formula; space group; case; theory; result
orthorhombic germanium dioxide; Ima2, no. 46; -; r2SCAN meta-GGA; "largest longitudinal e 0.29 C/m²; largest longitudinal d 8.1 pC/N; largest shear d 10.7 pC/N; largest longitudinal g 194 mV m/N; largest thickness coupling k2 4.9 %; largest shear thickness coupling k2 7.7 %"
orthorhombic strontium tetraborate; Pmn2₁, no. 31; at 600 K; r2SCAN meta-GGA; "frequency below which heat is carried (50%) 111 cm-1; frequency below which heat is carried (90%) 591 cm-1"
hexagonal Zr₄InSnC₂; P6̄m2, no. 187; -; PBEsol+SOC; highest phonon energy 73 meV
orthorhombic Ca₂NbN₃; Cmc2₁, no. 36; -; r2SCAN meta-GGA; calculated non-polar reference's band gap 1.85 eV
monoclinic SrMg₃TiN₄; Cm, no. 8; at 600 K; r2SCAN meta-GGA; "lattice thermal conductivity within one 100 nm grain (a) 2.9 W/(m K); lattice thermal conductivity within one 100 nm grain (b) 5.2 W/(m K); lattice thermal conductivity within one 100 nm grain (c) 2.6 W/(m K)"
CsGaS2-mC16; C2/c; -; r2SCAN+rVV10; "mean phonon frequency (Cs) 52 cm-1; mean phonon frequency (Ga) 185 cm-1; mean phonon frequency (S) 228 cm-1"
beta-gallium(III) selenide; Cc, no. 9; -; r2SCAN meta-GGA; "mean on site force constant (Ga) 153 N/m; mean on site force constant (Se) 130 N/m"
sulvanite Cu₃NbTe₄; P4̄3m, no. 215; at 600 K; r2SCAN+rVV10; "frequency below which heat is carried in 100 nm grains (50%) 40 cm-1; frequency below which heat is carried in 100 nm grains (90%) 74 cm-1"